Simulation summary

1. pair of neutral Kr and Sn atoms in vacuum, lowest-lying state found, unrestricted orbitals: scalar-relativistic CCSD(T) (remark: unlike r2SCAN's) number of spin-up minus spin-down electrons with the atoms 0.5 Å apart 2
2. NiAl(110)-supported Cu_4 cluster (bare support), most stable 3D or vertical isomer: r2SCAN+rVV10 shortest Cu-Cu internuclear distance in the cluster 2.35 Å, minimum distance to surface Ni atoms 2.38 Å, total Bader charge of the cluster -0.85 e, net spin magnetisation of the cluster by Hirshfeld partitioning 0.0 Bohr magnetons, adhesion energy relative to the free cluster frozen in its supported geometry (positive = bound) 7.89 eV
3. bare Au(111) substrate, ordered monolayer of the alkyne C10H18 (R-C≡CH → RCC* + ½ H2, R = octyl), 2-molecule cell, 3.92 molecules/nm²: r2SCAN+rVV10 on rev-vdW-DF2 geometries (remark: this kind of calculation missed its lab check; such changes were mostly too negative; without the herringbone reconstruction) change in work function after coating (Δφ) -1.88 eV
4. Al2O3/GaN(0001) interface with a nearby oxygen vacancy, interface 1 between GaN (Ga face, (0001)) and amorphous Al2O3, 4.8 Å into the Al2O3, 3 Al nearest neighbours: HSE06 (remark: one site in one model; a metastable level; not converged with the cell's size; a lower structure may be missing; this method missed its lab check; includes rebonding) vertical CTL from q = +1 to q = +2 with respect to the GaN VBM -0.24 eV, E_rel (q: +1 → +2, after the vertical transition) 2.76 eV, ΔQ between the relaxed geometries of charge states +2 and +1 17.2 amu^½ Å
5. regular Hf-O bonding site near the all-amorphous interface of HfO2 on InGaZn4O7, 0.9 Å into the amorphous HfO2 from interface 1, total charge 0, reaction: Hf-O + H2 → Hf-H + H-O: RPBE (remark: one path at one site in one model; not checked against measurements) barrier height for the reverse reaction 0.80 eV
6. gaseous i-C3F7CN, name: heptafluoroisobutyronitrile: binary-encounter-Bethe (BEB) theory on Hartree-Fock orbitals with an ωB97M-V threshold σ_max (total electron-impact ionization) 12.4 Å²
7. cubic Ag [Fm-3m], free-standing (100) nanofilm (thickness 1.23 nm), 6-layer slab at 300 K, current in the [001] direction: PBEsol + non-self-consistent spin-orbit coupling on rescaled r2SCAN geometries (remark: not checked against measurements) ballistic-limit G/W (chemical potential shift Δμ = -0.2 eV) 12.5 G₀/nm, ballistic-limit G/W (chemical potential shift Δμ = -0.1 eV) 12.5 G₀/nm, ballistic-limit G/W (chemical potential shift Δμ = +0.1 eV) 13.0 G₀/nm, ballistic-limit G/W (chemical potential shift Δμ = +0.2 eV) 13.3 G₀/nm
8. initially bare Si0.5Ge0.5(100), with buckled dimers (p(2×2)), after adsorbing 9.8 Br per nm², reaction 1/2 Br2(g) → Br(surface), 1.23 nm^2 surface supercell: RPA@PBEsol//r2SCAN+rVV10 (remark: r2SCAN+rVV10 missed its lab check on metals; a rebuilt layer, which a real surface needn't reach; one random arrangement of the alloy) average ΔE of reaction over the coverage range from zero to the present coverage -1.61 eV
9. zincblende BN, magnesium-on-boron substitution, net charge -1 e: r2SCAN separation between the magnesium atom and each of its 4 nearest nitrogen atoms 1.82 Å, stretching force constant between magnesium and each of its 4 nearest nitrogen atoms 20.2 eV/Å²
10. gaseous Pd(O2CH), name: (formato)palladium: B2GP-PLYP-D3(BJ)//ωB97X-D3(BJ) (remark: not checked against measurements; lacks the spin-orbit correction) EA (vertical) 1.18 eV
11. monoclinic HfO2 [P2_1/c], tungsten-on-hafnium substitution complexed with a hydrogen interstitial defect, ground-state configuration in each charge state: DD-r2SCAN (remark: not checked against measurements) ΔV_rel (q = -1, E_F = E_V) 4.2 Å3, relaxation volume for q = -1, E_F at the CBM 3.0 Å3
12. beta-Si3N4, indium-on-silicon substitution, q = -3, In relaxed into a vacancy–In_i-like complex, phonon–electron scattering omitted, n_def = 1 × 10^20 cm^-3: r2SCAN + T-matrix and Boltzmann transport (remark: this method missed its lab check on dopants that give free carriers; the defect's scattering is probably a little low; this method makes the pure crystal's conductivity far too high) κ_lat perpendicular to c at 300 K 49.2 W/m-K, lattice contribution to the thermal conductivity in the c direction at 300 K 79.9 W/m-K